DFT results

## Si vacancy with added 3 H near the interface of HfO2/SiO2 on Si0.75Ge0.25(001) strained to Si, 3.1 Å inside Si0.75Ge0.25 from interface 1, the top Si0.75Ge0.25 (001) surface capped by SiO2
HSE06 results
remark: one site in one model; the defect moves or rebonds away from this site; not checked against measurements
binding energy (positive if bound) relative to 3 separate atoms of interstitial H 6.6 Å into the Si0.75Ge0.25 (Fermi level at mid-gap of Si0.75Ge0.25): 6.86 eV
binding energy (positive if bound) relative to 3 separate atoms of interstitial H 6.6 Å into the Si0.75Ge0.25 (Fermi level at the CBM of Si0.75Ge0.25): 5.09 eV